Computed values

crystal & space group & system & experiment & method & remark & result \\
\hline
Ti₄TaRu & No. 12 & (010) face, 8.9 Å film & - & HSE06 hybrid DFT & - & density of states within about 0.2 eV of the Fermi level 0.746 states/eV per atom \\
LiSr3NbO6 & R-3c & Pt substituting for Li, 1 in 4 & - & r2SCAN meta-GGA & - & lattice constant a 9.823 Å; lattice constant c 11.29 Å; mean distance from the doped site to its 6 nearest neighbours 2.505 Å; change in volume per atom 1.742 % \\
Ti₄C₂SbP & No. 187 & germanium-for-antimony substitution (Ge(Sb)), 1 in 4 & - & MACE-MPA-0 (machine-learned potential) & - & substitution energy -0.51 eV \\
V₄AgTe₈ & No. 216 & (001) face, 5.4 Å film & - & DFT (PBEsol) & - & work function 4.77 eV \\
K2NiF4-type dicalcium germanate & No. 139 & - & - & r2SCAN meta-GGA & doubtful & hole mass (harmonic mean over directions) 1.284 m_e \\
TiCoNiZn & No. 216 & (110) face, 10.2 Å film & - & DFT (PBEsol) & - & surface energy 2.11 J/m² \\
MoPt3 & P4/mmm & Re substituting for Mo, 1 in 9 & - & vdW-DF-C09 & doubtful: it includes the strain energy of another functional's geometry & substitution energy 0.44 eV \\
half-Heusler ErAuSn & No. 216 & - & - & DFT-LDA & - & magnetic moment 0.87 μB per atom \\
BiInSb₂Te₆ & - & ultrathin sheet & - & HSE12 & - & computed widest gap near the Fermi level 0.776 eV; computed gap between filled and empty levels 0.776 eV \\
TiSi₄C₅ & No. 82 & neutral titanium vacancy (V(Ti)), 40-atom cell & - & DFT (PBEsol) & - & computed gap between filled and empty levels 0.000 eV \\
Pb₂SnSTe₂ & No. 164 & phosphorus-for-sulfur substitution (P(S)), 1 in 4 & - & DFT-LDA & - & computed gap between filled and empty levels 0.000 eV \\
MgZn₂InGaO₆ & No. 6 & - & - & DFT-LDA & - & formation energy -2.16 eV per atom \\
Mg3CdS3Se & Pmmm & - & - & HSE06 hybrid DFT & - & volume 18.9 Å³ per atom \\
zinc monoxide (ZnO) & No. 87 & (110) face, 11.6 Å film & ZnO (P63mc): ionisation energy 7.47 eV (valence band maximum relative to vacuum) & DFT-LDA & - & ionization energy 6.14 eV \\
In₂AlAs₂Sb & No. 8 & (010) face, 8.6 Å film & - & PET-OMAD-S (machine-learned potential) & - & surface energy 0.52 J/m² \\
Ni₃AgSn₃ & No. 8 & (010) face, 10.2 Å film & - & HSE06 hybrid DFT & - & computed band gap 0.00 eV \\
La₂Cu₂O₅ & No. 55 & beryllium-for-copper substitution (Be(Cu)), 1 in 8 & - & DFT (PBEsol) & - & substitution energy -3.27 eV \\
TiCo7Al8 & Fd-3m & far pair & - & SevenNet-0 (machine-learned potential) & - & interaction energy of the pair (negative for attraction) 0.559 eV \\
chromic iodide (CrI₃) & No. 162 & neutral chromium vacancy (V(Cr)), 24-atom cell & - & r2SCAN+rVV10 & - & net spin moment of the cell 12 μB; largest spin moment on one atom 3.146 μB \\
PbCdZn₆Se₈ & No. 111 & neutral zinc vacancy (V(Zn)) (site 2 of 3), 32-atom cell & - & HSE06 hybrid DFT & doubtful: the run may have ended in a false, metastable or unconverged electronic or spin state & computed widest gap near the Fermi level 1.076 eV; computed gap between filled and empty levels 0.000 eV \\
MoPd₄ & No. 166 & neutral molybdenum vacancy (V(Mo)), 35-atom cell & - & DFT (PBEsol) & - & density of states within about 0.4 eV of the Fermi level 1.116 states/eV per atom \\
SnGe₅Si₂ & No. 6 & neutral germanium antisite on the tin site (Ge(Sn)), 32-atom cell, from the pure elements & - & AM05+SOC & doubtful: it includes the strain energy of another functional's geometry & formation energy -0.36 eV \\
PtAl₃ & No. 62 & (100) face, 13.7 Å film & - & mBEEF & - & density of states within about 0.2 eV of the Fermi level 0.348 states/eV per atom \\
Hf₃ZrS₂Se₆ & No. 6 & ultrathin sheet, 2 layers & - & TPSS & - & ionization energy 5.75 eV \\